First-principles data

At the r²SCAN level, TiSnO4 (I41md) shows an electron Fröhlich parameter αe of 2.62, a stabilisation energy of the electron polaron of 202 meV, a m*_pol (electron) of 1.9 m₀, a hole polaron coupling constant (Froehlich alpha) of 3.22, a polaron binding energy for holes of 251 meV and a hole polaron effective mass of 3.6 m₀.
At the r²SCAN level, Ba3Bi2TeO9 (P-3c1) shows an electron Fröhlich parameter αe of 2.25, a stabilisation energy of the electron polaron of 117 meV, a m*_pol (electron) of 0.89 m₀, a hole polaron coupling constant (Froehlich alpha) of 3.41, a polaron binding energy for holes of 183 meV and an effective LO phonon energy ħω_LO of 51 meV.
At the r²SCAN+rVV10 and r²SCAN level, CaBr2·6H2O (P321) shows an electron Fröhlich parameter αe of 3.01, a stabilisation energy of the electron polaron of 134 meV, a m*_pol (electron) of 0.78 m₀, a hole polaron coupling constant (Froehlich alpha) of 7.74 and an effective LO phonon energy ħω_LO of 43 meV.
At the r²SCAN level, Sr6Y2Al4O15 (C2) shows an electron Fröhlich parameter αe of 2.77, a stabilisation energy of the electron polaron of 148 meV, a m*_pol (electron) of 0.78 m₀, a hole polaron coupling constant (Froehlich alpha) of 7.63 and an effective LO phonon energy ħω_LO of 52 meV.
At the r²SCAN+rVV10 and r²SCAN level, Sr5In2P6 (Pbam) shows an electron Fröhlich parameter αe of 0.758, a stabilisation energy of the electron polaron of 24 meV, a m*_pol (electron) of 0.43 m₀, a hole polaron coupling constant (Froehlich alpha) of 1.15, a polaron binding energy for holes of 36 meV and a hole polaron effective mass of 0.91 m₀.
At the r²SCAN level, Cs3(NH3)4F3 (I-43d) shows an electron Fröhlich parameter αe of 4.27, a stabilisation energy of the electron polaron of 130 meV, a m*_pol (electron) of 1.2 m₀, a hole polaron coupling constant (Froehlich alpha) of 13.0 and an effective LO phonon energy ħω_LO of 29 meV.
According to r²SCAN, ScAs3O9 (Cc) has an electron Fröhlich parameter αe of 2.33, a stabilisation energy of the electron polaron of 166 meV, a m*_pol (electron) of 1.0 m₀ and an effective LO phonon energy ħω_LO of 69 meV.
According to r²SCAN+rVV10 and r²SCAN, K5AuP2 (P63/mmc) has an electron Fröhlich parameter αe of 1.66, a stabilisation energy of the electron polaron of 29 meV, a m*_pol (electron) of 0.43 m₀ and an effective LO phonon energy ħω_LO of 17 meV.
According to r²SCAN, gamma-copper(I) bromide has an electron Fröhlich parameter αe of 0.681, a stabilisation energy of the electron polaron of 13 meV, a m*_pol (electron) of 0.21 m₀, a hole polaron coupling constant (Froehlich alpha) of 1.71, a polaron binding energy for holes of 34 meV and a hole polaron effective mass of 1.9 m₀.
According to r²SCAN, CdAl4O7 (C2/c) has an electron Fröhlich parameter αe of 2.49, a stabilisation energy of the electron polaron of 150 meV, a m*_pol (electron) of 0.69 m₀, a hole polaron coupling constant (Froehlich alpha) of 7.42 and an effective LO phonon energy ħω_LO of 58 meV.
At the r²SCAN level, ScSnNbO6 (P42nm) shows an electron Fröhlich parameter αe of 2.48, a stabilisation energy of the electron polaron of 216 meV, a m*_pol (electron) of 2.0 m₀, a hole polaron coupling constant (Froehlich alpha) of 2.99, a polaron binding energy for holes of 263 meV and a hole polaron effective mass of 3.5 m₀.
According to r²SCAN, AuSiP (R3m) has an electron Fröhlich parameter αe of 0.020, a stabilisation energy of the electron polaron of 1.1 meV, a m*_pol (electron) of 0.16 m₀, a hole polaron coupling constant (Froehlich alpha) of 0.039, a polaron binding energy for holes of 2.0 meV and a hole polaron effective mass of 0.26 m₀.
According to r²SCAN, AgGa(SO4)2 (C2/m) has an electron Fröhlich parameter αe of 2.93, a stabilisation energy of the electron polaron of 145 meV, a m*_pol (electron) of 0.90 m₀, a hole polaron coupling constant (Froehlich alpha) of 9.53 and an effective LO phonon energy ħω_LO of 48 meV.
According to r²SCAN, Sr2BN2I (P21/m) has an electron Fröhlich parameter αe of 2.05, a stabilisation energy of the electron polaron of 64 meV, a m*_pol (electron) of 0.54 m₀, a hole polaron coupling constant (Froehlich alpha) of 7.38 and an effective LO phonon energy ħω_LO of 31 meV.
At the r²SCAN+rVV10 and r²SCAN level, Sr2CaTe3 (P-3m1) shows an electron Fröhlich parameter αe of 1.30, a stabilisation energy of the electron polaron of 30 meV, a m*_pol (electron) of 0.46 m₀, a hole polaron coupling constant (Froehlich alpha) of 1.46, a polaron binding energy for holes of 34 meV and a hole polaron effective mass of 0.70 m₀.
At the r²SCAN+rVV10 and r²SCAN level, CuSc5Te8 (F-43m) shows an electron Fröhlich parameter αe of 0.597, a stabilisation energy of the electron polaron of 17 meV, a m*_pol (electron) of 0.58 m₀, a hole polaron coupling constant (Froehlich alpha) of 0.752, a polaron binding energy for holes of 22 meV and a hole polaron effective mass of 1.1 m₀.